Computed values

Within HSE06+BSE, alpha-cristobalite germanium oxide (-1.5% biaxial strain in the (100) plane) is found to have an E$_{B}$ of the lowest-lying direct exciton of 0.869 eV and a real part of the complex refractive index at 589 nm with excitonic effects of 1.798. Measurements on unstrained GeO2 (quartz, P3121) find a refractive index of 1.735.
Within PET-OMat-S (machine-learned potential), rhombohedral Zn$_{5}$S$_{3}$SeTe (No. 160) is found to have an incompressibility of 58 GPa.
Within r2SCAN+D3(BJ)-ATM, Sc2ZrIn (P4/mmm) is found to have a theoretical band-gap energy of 0.0 eV.
K2TeBr3Cl3 (Cm) (on the lattice of Rb2TeBr3Cl3) was studied in GGA-PBEsol (remark: without LO-TO splitting), where its highest phonon wavenumber at q = 0 (without LO–TO splitting) equals 256 cm⁻¹.
Within Stillinger-Weber (force field), monoclinic Cd$_{4}$Hg$_{2}$S$_{3}$TeSe$_{2}$ (No. 8) (-3.6% biaxial strain in the (001) plane) is found to have a lowest optical phonon frequency at Γ (imaginary shown as negative) of 52.19 cm⁻¹.
tetragonal YAu$_{4}$Ag$_{2}$ (No. 139) was studied in GGA-PBEsol, where its theoretical band-gap energy equals 0.0 eV.
Within optB88-vdW, La₃Y₂LuSb₃P₃ (Cm) (remark: doubtful: it includes the strain energy of another functional's geometry) is found to have a formation energy of -1.4 eV atom⁻¹.
tetragonal MgAg$_{2}$SiSe$_{4}$ (No. 82) was studied in GGA-PBEsol, where its average electron effective mass equals 0.13 m0.
Within HSEsol, orthorhombic La$_{4}$Cu$_{2}$LiZnSi$_{4}$ (No. 44) is found to have a theoretical band-gap energy of 0.0 eV.
Within BEEF-vdW, Pt2CuAl5 (Pm) is found to have a near-Fermi-level density of states (DOS, window half-width ≈ 0.2 eV) of 0.281 states/eV per atom.
monoclinic ordered SnSe$_{1.5}$S$_{0.5}$ (No. 5) was studied in r2SCAN+rVV10 (remark: doubtful: it relaxed to a cell whose proportions differ from the given one's by over 8%), where its formation energy equals -0.4 eV atom⁻¹.
Within GGA-PBEsol, tetragonal BeCu$_{2}$Cl$_{4}$ (No. 121) is found to have an ε$_{s}$ of 6.
GaAuBi2 (R3m) (at 6 GPa) was studied in r²SCAN, where its lowest optical phonon frequency at Γ (imaginary shown as negative) equals 15.99 cm⁻¹.
pyrite-type ruthenium disulphide (at 6 GPa) was studied in PET-OMAD-S (machine-learned potential), where its polycrystalline longitudinal sound velocity equals 7.644 km s⁻¹, its isotropic aggregate V$_{S}$ equals 4.433 km s⁻¹ and its Debye characteristic temperature from elastic data equals 607.5 K.
CaZrO3 (R3c) was studied in PBEsol0, where its incompressibility equals 166 GPa. When CaZrO3 (Pnma) is measured, the bulk modulus is 154 GPa.
tetragonal RhPdZnGe (No. 99) was studied in PET-OMat-S (machine-learned potential), where its volume per atom equals 15 Å³ per atom.
trigonal ordered In$_{0.25}$Al$_{0.75}$P (No. 156) was studied in TASK, where its theoretical band-gap energy equals 2.4 eV.
Within r²SCAN, cubic MnGa (No. 198) (at 5 GPa) is found to have a near-Fermi-level density of states (DOS, window half-width ≈ 0.2 eV) of 0.501 states/eV per atom, a spin polarization P close to the Fermi level of -58.27 % and a highest spin moment of any atom of 3.282 μB.
In4PAs2Sb (P-42m) was studied in PET-OMAD-S (machine-learned potential), where its formation energy equals -0.1 eV atom⁻¹.
rhombohedral Ti$_{2}$NiAl$_{3}$ (No. 166) (on the lattice of Ti2PdAl3) was studied in PBEsol+SOC, where its near-Fermi-level density of states (DOS, window half-width ≈ 0.2 eV) equals 1.160 states/eV per atom.
Within HSE, CdHgSTe (Pm) is found to have a directional harmonic mean hole mass ⟨1/m$_{h}$*⟩⁻¹ of 0.158 m0.
Within SevenNet-l3i5 (machine-learned potential), hexagonal KScO$_{2}$ (No. 194) is found to have a formation energy of -2.8 eV atom⁻¹.
tetragonal ScTiNi$_{4}$Al$_{2}$ (No. 123) was studied in PET-OMat-S (machine-learned potential) (remark: without LO-TO splitting), where its highest phonon wavenumber at q = 0 (without LO–TO splitting) equals 341 cm⁻¹.
Within r²SCAN, ZrTiV2N4 (Pmmm) is found to have a volume per atom of 10 Å³ per atom.